{"compound": "AgGaSeS", "space_group": "Cc", "system": "(010) facet", "method": "r²SCAN+rVV10", "ionization potential [eV]": 6.03}
{"compound": "Sn15RuTe16", "space_group": "R3m", "method": "HSE06", "calculated band gap [eV]": 0.00}
{"compound": "kingstonite (Rh3S4)", "space_group": "C2/m", "system": "(100) facet", "method": "BEEF-vdW, on RPBE's structures", "ΔE_ads of H* (DFT, BEEF-vdW) [eV]": -0.48, "ΔE_ads of S* (DFT, BEEF-vdW) [eV]": -0.78, "hydrogen adsorption energy minus sulfur adsorption energy with the BEEF-vdW functional [eV]": 0.30}
{"compound": "Nb4Zn2C", "space_group": "Fd-3m", "system": "(311) facet", "method": "r2SCAN", "surface energy per unit area [J/m²]": 2.37}
{"compound": "Hg2ZnTe3", "space_group": "Cc", "method": "the study of doping limits (r²SCAN+rVV10, against HSE06's band edges)", "n-type doping limit (E_CBM − EF) [eV]": -0.21, "p-type Fermi-level pinning energy above the valence-band maximum [eV]": -0.48, "lesser of the p-type doping limit above EV and the n-type doping limit below EC [eV]": -0.48}
{"compound": "HgSn(BO3)2", "space_group": "R-3", "system": "(01-12) facet", "method": "r2SCAN", "r²SCAN adsorption energy E_ads of molecularly adsorbed H2 [eV]": -0.09}
{"compound": "La3U2O10", "space_group": "Cm", "method": "r²SCAN+U", "remark": "the crystal is unstable", "energy required to liberate one O2 molecule [eV per molecule]": 2.29}
{"compound": "holmium dititanate pyrochlore", "method": "r2SCAN", "shear modulus μ [GPa]": 114, "Young's modulus E [GPa]": 289}
{"compound": "rhombohedral KNbO3", "space_group": "R3m", "method": "HSE06", "calculated smallest valence-to-conduction band separation at the same k-point [eV]": 4.62}
{"compound": "TaCu2", "space_group": "P6/mmm", "method": "r2SCAN", "heat of formation [eV atom⁻¹]": 0.03}
{"compound": "ScHf3Zr2", "space_group": "P-62m", "system": "(10-13) facet", "method": "r2SCAN", "surface energy per unit area [J/m²]": 1.97}
{"compound": "MoRhSi", "space_group": "Pnma", "system": "(012) facet", "method": "r2SCAN", "surface energy per unit area [J/m²]": 2.46}
{"compound": "AlTi3N4", "space_group": "Pm-3m", "method": "r²SCAN+rVV10", "calculated band gap [eV]": 0.00}
{"compound": "Zr3SnO8", "space_group": "P-43m", "system": "(111) facet", "method": "r2SCAN", "remark": "with the NH3 split", "adsorption energy for NH3 bound to a cationic metal or metalloid centre [eV]": -1.67}
{"compound": "W15PtC16", "space_group": "Fmm2", "method": "r2SCAN", "bulk modulus K [GPa]": 391}
{"compound": "Zr2Co2Zn", "space_group": "P4/mbm", "system": "(111) facet", "method": "r2SCAN", "surface energy per unit area [J/m²]": 1.91}
{"compound": "tetragonal perovskite strontium tin oxide", "system": "(100) facet, on: cation", "method": "r2SCAN", "remark": "with the H2O split", "adsorption energy for H2O bound to a cationic metal or metalloid centre [eV]": -2.31, "relative energy of adsorption ΔEad(CO) − ΔEad(H2O) at a surface metal or metalloid ion [eV]": 2.04}
{"compound": "NiVTe2", "space_group": "Pmna", "method": "a learned potential, on slabs that it relaxed and DFT didn't", "area-weighted surface energy of the Wulff shape (MLIP-relaxed slabs, no DFT relaxation) [J/m²]": 0.46, "area fraction of the dominant facet family in the Wulff shape (MLIP-relaxed slabs, no DFT relaxation) [%]": 62.8, "flatness of the equilibrium crystal shape from slabs relaxed with a machine-learning potential rather than DFT": 3.91, "equilibrium morphology elongation (slabs optimised with an ML potential, not with DFT)": 1.07, "Wulff shape sphericity (MLIP-relaxed slabs, no DFT relaxation)": 0.69}
{"compound": "GdO(NO3)", "space_group": "Cmme", "method": "r²SCAN+rVV10", "energy of exfoliation [meV Å⁻²]": 13.18}
{"compound": "SrZrO3", "space_group": "Pnma", "method": "PBEsol", "calculated density [g/cc]": 5.51, "decomposition energy (negative if stable) [meV per atom]": -34, "lab value": "density = 5.48 g/cm³"}
{"compound": "SrNb2O4", "space_group": "Pbcm", "method": "the study of doping limits (r²SCAN, against HSE06's band edges)", "n-type doping limit (E_CBM − EF) [eV]": 0.35, "p-type Fermi-level pinning energy above the valence-band maximum [eV]": -1.84}
{"compound": "RaAu2Bi4", "space_group": "P42/mnm", "method": "r²SCAN+rVV10", "volume per atom [Å^3/atom]": 29.9}
{"compound": "Ba3Lu2O6", "space_group": "Cmce", "method": "r2SCAN", "shear modulus μ [GPa]": 42, "Young's modulus E [GPa]": 110}
{"compound": "MgZn2Te3", "space_group": "Cc", "method": "r²SCAN+rVV10", "calculated density [g/cc]": 4.99, "decomposition energy (negative if stable) [meV per atom]": 15, "cohesive energy per atom [eV atom⁻¹]": 2.80}
{"compound": "In6WO12", "space_group": "R-3", "system": "neutral V(O) defect", "method": "r2SCAN", "net moment change per monovacancy (ΔM_vac) [μB]": 0.00}
{"compound": "BaLaCuSe3", "space_group": "Pnma", "method": "r2SCAN", "calculated density [g/cc]": 5.67, "decomposition energy (negative if stable) [meV per atom]": -50, "cohesive energy per atom [eV atom⁻¹]": 4.79}
{"compound": "AlAs3O6", "space_group": "Cc", "method": "r²SCAN+rVV10", "heat of formation [eV atom⁻¹]": -1.69}
{"compound": "Y2W3O12", "space_group": "C2/c", "method": "the study of doping limits (r²SCAN, against HSE06's band edges)", "n-type doping limit (E_CBM − EF) [eV]": 0.54, "p-type Fermi-level pinning energy above the valence-band maximum [eV]": 2.30}
{"compound": "LiSbO3 (lithium metaantimonate)", "space_group": "R-3", "method": "r2SCAN", "heat of formation [eV atom⁻¹]": -1.82}
{"compound": "Cu2Ga2TeS3", "space_group": "C2", "method": "HSE06", "net magnetization [μB per atom]": 0.00}
{"compound": "Mg(SH)I", "space_group": "P63mc", "method": "r²SCAN+rVV10", "volume per atom [Å^3/atom]": 22.7}
{"compound": "Hf14ZrTaO32", "space_group": "P1", "system": "(101) facet", "method": "r2SCAN", "surface energy per unit area [J/m²]": 1.53}